Simulation summary

[r2SCAN+rVV10] Ti₂Mo₂SeTe₇ (P3m1): unit-cell parameter a = 3.604 Å, lattice constant c = 27.76 Å
[HSE06] Ag₂AsOF₅ (Imm2), selenium dopant on an oxygen site, 1 out of 4: calculated largest spacing between adjacent energy levels near the Fermi level = 2.409 eV, calculated occupied-unoccupied gap = 2.409 eV
[r²SCAN] W₄Mo₄Cr(010) surface (Fmmm), d_slab = 14.0 Å: surface energy γ = 3.45 J m-2
[HSE06] Rh₃Cu(100) surface (I4/mmm), d_slab = 9.3 Å: WF = 4.99 eV